Calculated properties

* LaIn2BiSe4 (P2/m): AM05 median of the optical transition energies 2.637 eV
* wurtzite-stannite Cu$_2$S$_4$SnZn, at 8 GPa: DFT (PBEsol) median of the optical transition energies 4.420 eV
* CdPb$_2$S$_6$Sn$_3$ (C2/m): DFT (PBEsol) median of the optical transition energies 2.366 eV
* ordered Cd$_{0.625}$Hg$_{0.375}$S (P3m1), P3m1 order with 38% unlike pairs: r2SCAN meta-GGA median of the optical transition energies 5.101 eV, ΔE relative to the P3m1 ordered structure (25% unlike pairs) 0.464 meV/atom
* CsCl-type SrTe, at 1 GPa: DFT (PBEsol) median of the optical transition energies 4.170 eV
* gamma-N$_4$Si$_3$ (Fd$\bar{3}$m): TM median of the optical transition energies 10.26 eV
* AgAlO2 (P63/mmc), +2.4% biaxial strain in the (11-20) plane, other dimensions held: TPSS median of the optical transition energies 4.519 eV, E$_{strain}$ 16.28 meV/atom, avg. in-plane stress (+ = tension) 9.462 GPa
* Sr3MoO6 (C2/m), at 5 GPa: mBEEF median of the optical transition energies 8.129 eV
* Cd$_2$InNaS$_4$ (Amm2): MVS median of the optical transition energies 6.910 eV
* CuGaSe$_2$ (P4$_2$/m): r2SCAN meta-GGA median of the optical transition energies 5.771 eV
* orthorhombic S$_2$Si, -4.5% biaxial strain in the (010) plane, other dimensions held: rev-vdW-DF2 (remark: doubtful: it relaxed to a cell whose proportions differ from the given one's by over 8%) median of the optical transition energies 6.938 eV, E$_{strain}$ 24.10 meV/atom, avg. in-plane stress (+ = tension) -3.686 GPa
* LuO$_4$Sb (I4$_1$/amd): N12 median of the optical transition energies 8.363 eV
* Br$_2$H$_2$Hf$_2$OTe (Pm): r²SCAN+D3(BJ) median of the optical transition energies 5.650 eV
* BaO$_{12}$Sc$_2$Te$_4$ (P$\bar{1}$), -3.6% uniaxial strain along [100]: DFT (PBEsol) median of the optical transition energies 6.782 eV, E$_{strain}$ 4.415 meV/atom, tension-positive uniaxial stress -2.241 GPa
* BaGe$_3$Te$_4$ (Pm): revTPSS median of the optical transition energies 2.478 eV
* Ge$_3$Mg$_2$O$_6$Zn (Pm): rev-vdW-DF2 median of the optical transition energies 5.573 eV, hole effective mass (harmonic mean over directions) 1.263 m₀